DFT results

Within DLPNO-CCSD(T)/CBS//B3LYP-D4 plus ωB97M-V/SMD solvation, the aqueous-phase hydrolysis of the Ga-P linkage by H<sub>3</sub>O⁺ in the Ga(OH)<sub>2</sub>(H<sub>2</sub>O)-PH<sub>2</sub> cluster representing GaP (1 further explicit water, etchant at 1 mol/L, hydrolysis) (remark: this method missed its lab check; in ωB97M-V/SMD it lies below a neighboring minimum, so is no barrier from that side; includes the metal's uptake of water; the metal may hold too few waters; with so few waters the separated reactants lie too high, so the etchant seems too reactive) is found to have a Gibbs energy of the second transition state relative to the separated reactants (Ga-P breaks, 25 °C) of -10.1 kJ/mol.
the aqueous-phase oxidation of GaCl<sub>2</sub>(H<sub>2</sub>O)-SbH<sub>2</sub> (a model cluster for GaSb) with Br<sub>2</sub> at the Ga-Sb bond (3 further explicit waters, etchant at 1 mol/L, multistep oxidation) was studied in PBE0-D3(BJ)/SMD//B3LYP-D4 (remark: this method missed its lab check; no saddle was found, so a constrained structure stands in for it; includes the metal's uptake of water; the metal may hold too few waters), where its Gibbs energy of the second transition state relative to the separated reactants (Sb-Br forms, 25 °C) equals -154.2 kJ/mol.
the aqueous cleavage of the Si-O bond of Si(OH)3-OB(OH)3⁻ (a cluster model of borosilicate glass) by HF with H3O⁺ (3 further explicit waters, etchant at 1 mol/L, its parts already together, associative path) was studied in r2SCAN-D4/SMD//B3LYP-D4 (remark: this method missed its lab check; in ωB97M-V/SMD it lies below a neighboring minimum, so is no barrier from that side), where its Gibbs energy of the second transition state relative to the separated reactants (H transfer, 25 °C) equals -11.0 kJ/mol and its Gibbs energy of the fourth transition state relative to the separated reactants (H transfer, 25 °C) equals -13.8 kJ/mol.
Within r2SCAN-D4/SMD//B3LYP-D4, the aqueous cleavage of the Si-Si bond of SiF-Si under the dimer of a nine-atom cage cut from Si(100) and capped with H (a cluster model of silicon) by F⁻ (3 further explicit waters, etchant at 1 mol/L, associative path) (remark: this method missed its lab check; no saddle was found, so a constrained structure stands in for it) is found to have a Gibbs energy of the second transition state relative to the separated reactants (Si-Si breaks, 25 °C) of 55.3 kJ/mol and a Gibbs energy of the third transition state relative to the separated reactants (Si-O forms, 25 °C) of 65.0 kJ/mol.
the aqueous cleavage of the Si-Br bond of Si(SiH3)3-Br (a cluster model of silicon after a halogen's etch) by HF (3 further explicit waters, etchant at 1 mol/L, associative path) was studied in DLPNO-CCSD(T)/CBS//B3LYP-D4 plus ωB97M-V/SMD solvation (remark: this method missed its lab check; no saddle was found, so a constrained structure stands in for it), where its Gibbs energy of the second transition state relative to the separated reactants (Si-Br breaks, 25 °C) equals 50.6 kJ/mol.
Within LC-ωPBE-D3(BJ)/SMD//B3LYP-D4, the aqueous cleavage of the Si-O bond of SiF2-O in the ring SiF2O(SiH2O)2 (a cluster model of strained SiO2) by HF with H3O⁺ (3 further explicit waters, etchant at 1 mol/L, its parts already together, associative path) (remark: this method missed its lab check; in ωB97M-V/SMD it lies below a neighboring minimum, so is no barrier from that side) is found to have a Gibbs energy of the second transition state relative to the separated reactants (H transfer, 25 °C) of 40.3 kJ/mol and a Gibbs energy of the third transition state relative to the separated reactants (Si-O breaks, 25 °C) of 39.1 kJ/mol.
Within ωB97M-V/SMD//B3LYP-D4, the wet-etch reaction in which aqueous HF<sub>2</sub>⁻ breaks the Ge-Ge bond of germanium modeled as a GeHF<sub>2</sub>-GeH<sub>3</sub> cluster (3 further explicit waters, etchant at 1 mol/L, associative path) (remark: this method missed its lab check; in ωB97M-V/SMD it lies below a neighboring minimum, so is no barrier from that side) is found to have a Gibbs energy of the second transition state relative to the separated reactants (Ge-F forms and 2 H transfers, 25 °C) of 58.2 kJ/mol.
Within PBE0-D3(BJ)/SMD//B3LYP-D4, hydrolysis of the Si–N bond in the silicon nitride cluster model Si(NH<sub>2</sub>)<sub>3</sub>-NHSiF<sub>3</sub> by water in aqueous solution (3 further explicit waters, in pure water, associative path) (remark: this method missed its lab check; in ωB97M-V/SMD it lies below a neighboring minimum, so is no barrier from that side) is found to have a Gibbs energy of the second transition state relative to the separated reactants (2 H transfers, 25 °C) of 60.9 kJ/mol.
the aqueous cleavage of the Ge-H bond of GeH(GeH3)2-H (a cluster model of germanium) by OH⁻ (2 further explicit waters, etchant at 1 mol/L, associative path) was studied in LC-ωPBE-D3(BJ)/SMD//B3LYP-D4 (remark: this method missed its lab check; no saddle was found, so a constrained structure stands in for it), where its Gibbs energy of the second transition state relative to the separated reactants (Ge-H breaks, 25 °C) equals 116.7 kJ/mol.
Within ωB97M-V/C-PCM//B3LYP-D4, HF-assisted hydrolysis of the Si–H bond of the silicon cluster model SiH(SiH<sub>3</sub>)<sub>2</sub>-H in aqueous solution (3 further explicit waters, etchant at 1 mol/L, associative path) (remark: this method missed its lab check; in ωB97M-V/SMD it lies below a neighboring minimum, so is no barrier from that side) is found to have a Gibbs energy of the second transition state relative to the separated reactants (Si-H breaks and H transfer, 25 °C) of 131.9 kJ/mol.
the cleavage of the Ge–Ge bond in Ge(GeH<sub>3</sub>)<sub>2</sub>(OH)-GeH<sub>3</sub> (Ge cluster model) by HF in aqueous solution (3 further explicit waters, etchant at 1 mol/L, direct path with no adduct) was studied in ωB97M-V/SMD//B3LYP-D4 (remark: this method missed its lab check; in ωB97M-V/SMD it lies below a neighboring minimum, so is no barrier from that side), where its Gibbs energy of the second transition state relative to the separated reactants (H transfer, 25 °C) equals 125.0 kJ/mol.
the H<sub>3</sub>PO<sub>4</sub>-assisted hydrolysis of the Si–N bond of Si(OH)<sub>2</sub>-NH in the Si(OH)<sub>2</sub>NH(SiH<sub>2</sub>NH)<sub>2</sub> ring (a silicon nitride cluster model) in aqueous solution (3 further explicit waters, etchant at 1 mol/L, associative path) was studied in ωB97M-V/SMD//B3LYP-D4 (remark: this method missed its lab check; in ωB97M-V/SMD it lies below a neighboring minimum, so is no barrier from that side), where its Gibbs energy of the second transition state relative to the separated reactants (H transfer, 25 °C) equals 16.7 kJ/mol.